DFT results

| formula | symmetry | theory | result |
|---|---|---|---|
| Nb2PtTe6 | C2/m | r²SCAN+rVV10 | shortest Pt–Te distance 2.62 Å; shortest Nb–Te distance 2.81 Å |
| Fr3InAs2 | Ibam | r²SCAN+rVV10 | average Bader volume of Fr 45.8 Å³; average Bader volume of In 22.7 Å³; average Bader volume of As 43.3 Å³ |
| Sr4As3 | Pbam | r²SCAN+rVV10 | number of 4s electrons per arsenic atom in filled states 1.8; band center ε_4s − E_VBM of occupied As states -9.36 eV; number of 4p electrons per arsenic atom in filled states 4.8; band center ε_4p − E_VBM of occupied As states -1.37 eV |
| Sm2Co3Ga9 | Cmcm | DFT (r2SCAN) | modulus of rigidity (G) 73.9 GPa; Young's modulus E 184 GPa; Poisson coefficient 0.24; mass density 8.33 g cm⁻³; inverse volume compressibility 118 GPa; universal anisotropic index 0.07 |
| CaY2Al | Immm | DFT (r2SCAN) | L* (CIELAB colour) 76; CIE 1976 a* coordinate 3; CIELAB b* (+ yellow, − blue) -5; chroma in the CIE L*a*b* colour space 6 |
| PrMgSn | Pnma | DFT (r2SCAN) | Vzz(Mg) 0.45 ×10²¹ V/m²; (Vxx − Vyy)/Vzz at the Mg site 0.77; size of the Mg NMR quadrupolar coupling CQ 2.17 MHz; Mg NQR frequency ν_NQR (highest line) 0.597 MHz; Vzz(Sn) 11.6 ×10²¹ V/m²; (Vxx − Vyy)/Vzz at the Sn site 0.13 |
| Zr4PdC2 | Cmcm | DFT (r2SCAN) | average Zr Bader charge 1.60 e; average Pd Bader charge -2.07 e; average C Bader charge -2.17 e |
| SrGeF | R-3m | DFT (r2SCAN) | energy above the hull (EAH) 32 meV per atom; atomization energy per atom 4.56 eV atom⁻¹; mass density 4.76 g cm⁻³ |
| KBSe4 | C2/c | r²SCAN with spin–orbit coupling | spin splitting of the valence band 0.00 meV; valence-band spin-splitting strength αv 0.00 eV Å; conduction-band spin splitting 0.00 meV; conduction-band spin-splitting constant α 0.00 eV Å |
| ScPtAu2 | P4mm | DFT (r2SCAN) | scandium 3d density of states at the Fermi energy per eV per scandium atom 0.34; platinum 5d density of states at the Fermi energy per eV per platinum atom 0.12; gold 5d density of states at the Fermi energy per eV per gold atom 0.034 |
| Hg2Ni2OF6 | Fd-3m | r²SCAN+U | VB1–VB2 splitting in the spin channel of the VBM 0.06 eV |
| LaY2In3Te6 | C2/m | r²SCAN+rVV10 | energy above the hull (EAH) 53 meV per atom; atomization energy per atom 4.16 eV atom⁻¹; mass density 5.75 g cm⁻³; formation energy with SOC -1.155 eV atom⁻¹ |
| Sr2HgO2Br2 | C2/m | DFT (r2SCAN) | mean atomic volume 23.6 Å3/atom |
| La4AsP2N | Cmcm | r²SCAN+rVV10 | B/G 2.03; longitudinal wave velocity 4.55 km s⁻¹; shear-wave speed cs 2.48 km s⁻¹; average sound velocity 2.77 km s⁻¹; T_Debye 274 K; amorphous limit of the lattice thermal conductivity 0.58 W/(m K) |
| Pb2ZrTiO6 | Cm | DFT (r2SCAN) | energy above the hull (EAH) 29 meV per atom; atomization energy per atom 5.92 eV atom⁻¹; mass density 7.81 g cm⁻³; formation energy with SOC -2.552 eV atom⁻¹ |
| Ca2CoNi3As4 | P-4m2 | DFT (r2SCAN) | total magnetic moment per atom 0.19 Bohr magnetons per atom |